DFT results

α-cristobalite SiO2 (101) with silanol number α_OH = 4.9 nm⁻² (single silanols), In atom (in C2H6In; bonded to 2 C, and to 2 O of the surface) of the adsorbed product of the step O-H* + InMe3 → O-InMe2* + CH4, coverage 0.61 × 10¹⁴ cm⁻²
functional: PBEsol ΔSCF on r2SCAN+rVV10 geometries
remark: its lab check passed, but had no case like this; its calibration, in a metal, may not carry over; the product may have lower forms
In 3d5/2 XPS peak position on a binding-energy scale zeroed at the adsorbate-free surface's vacuum level and calibrated with one measured line: 450.40 eV